Calculated properties

With a mean-field microkinetic model on RPBE//rev-vdW-DF2 (worse than guessing on published processes), we obtain for thermal-mode ALD Mo on Mo(111) (precursor: Mo(CO)6, co-reactant: O2) (doses: 10 Pa for 2 s then 100 Pa for 10 s, with 5 s purges) (remark: this model missed its lab check; the model has no sink for the precursor's carbon, so any that stays limits growth; saturation is unsure, as dense layers rebuild the surface; unlimited, CVD-like growth from an endless supply of gas, with solid Mo2C favoured; the outcome rests on a by-product's vapour pressure, which is very unsure) a net Mo growth per cycle (300 °C) of 6400 atoms/nm². With ωB97M(2) with measured sublimation enthalpies and rev-vdW-DF2's formation energy of the solid, we obtain for the conversion of Mo(C6H6)2(g) + 2 SiH2I2(g) into MoSi2(s) + C6H6(g) + 3 C2H2(g) + 4 HI(g) (remark: the same calculation in ωB97M-V missed its lab check) a reaction enthalpy at 298 K of 5.97 eV. Calculations on Ir on Ga's site in β-Ga2O3 (space group C2/m) (charge +2, spin 1, on the Ga site with 6 O at a mean 2.00 Å, about Cs symmetry, nucleus: O with 2 Ga at 1.90 to 2.03 Å and 1 Ir at 1.94 Å, 1.94 Å from the atom with the most spin, mean of 2 alike) with HSE06 yield a principal ¹⁷O hyperfine value (smallest in size) of 3.55 MHz, a principal ¹⁷O hyperfine value (middle in size) of 4.53 MHz, a principal ¹⁷O hyperfine value (largest in size) of -38.0 MHz and a core-polarization part of the isotropic ¹⁷O hyperfine coupling of 11.1 MHz. Calculations on Zn_Ga–V_P in zincblende GaP (charge +1, spin 1/2, about C3v symmetry, nucleus: P with 4 Ga at 2.32 to 2.39 Å, 2.32 Å from the atom with the most spin, mean of 6 alike) with r²SCAN on HSE06 geometries (remark: this charge is never the stable one; the isotropic part lacks core polarization) yield an isotropic ³¹P hyperfine coupling a of 8.82 MHz and an axial ³¹P hyperfine coupling b (A∥ = a + 2b) of 3.76 MHz. With rev-vdW-DF2, we obtain for Al(C2H5)3 adsorbed on the C2H5-precovered (4.4 nm⁻²), Al/Co-terminated CoAl(110) surface (0.91 nm² cell) (remark: an adsorbed state may be short-lived; it may split as it lands) a net Bader charge on the adsorbate of -0.01 e, a work function change on adsorption of 0.15 eV and a highest harmonic wavenumber of the adsorbate of 2995 cm-1. With rev-vdW-DF2, we obtain for the reaction Al(CH3)3* → Al(CH3)2* + CH3* on Al-terminated γ-TiAl(110) precovered with 4.4 N(CH3)2 per nm² (1.37 nm² cell) (remark: this method missed its lab check on clean surfaces' barriers; an adsorbed state may be short-lived; it may split as it lands; the saddle has no imaginary mode on a rigid slab; the layer rearranges into a higher form than its reference, and a lower one may exist) an activation barrier from the adsorbed reactant of 1.42 eV. With r²SCAN+rVV10//rev-vdW-DF2, we obtain for the reaction NHN* → NH* + N* on Ir(100) (remark: the same calculation in rev-vdW-DF2 missed its lab check) an activation barrier from the adsorbed reactant of 0.56 eV. Calculations on the band of the bend of OH bonded to Si (mixed with the Si-O stretch of OH bonded to Si; one mode per cell) at the reacting site before the step La-O-H* + Hf(NMe2)4 → La-O-Hf(NMe2)3* + HNMe2 (earlier: LaCp3 binds at O-H and loses Cp as CpH, then H2O replaces the grafted group's Cp with OH, releasing CpH (twice)) on hydroxylated (101) face of α-cristobalite SiO2 with 4.9 OH nm⁻² present as single silanols (1.6 nm² cell) with r²SCAN+rVV10 (remark: other bonds also changed, which the equation doesn't show) yield a share of the named motion in the band of 67 %.